Computed values

crystal, symmetry, system, theory, remark, result
LiMgHfNbO6, R3, -, HSE06, -, computed direct band gap 5.51 eV
Ti5NiSb3, "P63/mcm, no. 193", -, r²SCAN, the magnetic order is undecided, total magnetic moment per atom 0.00 Bohr magnetons per atom
GeTcO4, "Cmmm, no. 65", -, r²SCAN, -, volume per atom 10.2 Å³ per atom
Mg2CdTe3, "Cc, no. 9", -, G0W0 from HSE06, -, "minimum direct energy gap Eg from HSE06-based G₀W₀ 3.38 eV; smallest vertical gap relative to the band gap Eg, both from HSE06-based G₀W₀ 0.00 eV"
MnFe6(PO4)8, "Pm, no. 6", -, r²SCAN+U, -, formation enthalpy -2.08 eV atom⁻¹
HfVZn2, "R3m, no. 160", -, r²SCAN, -, volume per atom 15.6 Å³ per atom
rubidium hexafluorosilicate, "Fm-3m, no. 225", -, r²SCAN+rVV10, -, computed direct band gap 8.35 eV
V3CoNi2Si3, P21/c, (100) surface, r²SCAN, -, specific surface energy 2.62 J/m2
Au2MoO6, "P42/mnm, no. 136", (102)-oriented surface, r²SCAN, perhaps lowered by a distortion, specific surface energy 0.07 J/m2
Ti4O3N2, "Pmmn, no. 59", -, r²SCAN, -, formation enthalpy -2.60 eV atom⁻¹
Na2HgO2, "I4/mmm, no. 139", -, r²SCAN, -, total magnetic moment per atom 0.00 Bohr magnetons per atom
Sr3YCu8O16, P-4, -, r²SCAN, the magnetic order is undecided, total magnetic moment per atom 0.04 Bohr magnetons per atom
MoSbO4, P-421m, -, r²SCAN+U, -, total magnetic moment per atom 0.00 Bohr magnetons per atom
Zn2In2NbN5, "P21, no. 4", -, r²SCAN, -, computed direct band gap 1.79 eV
YSc2Ge, "P42/n, no. 86", -, r²SCAN, -, volume per atom 23.8 Å³ per atom
EuTa2S6, "P-31m, no. 162", -, r²SCAN, -, largest local moment 6.74 μ_B; magnetisation μ0M 0.38 T; ferromagnetic stabilization energy relative to the lowest competing magnetic order 4 meV per magnetic atom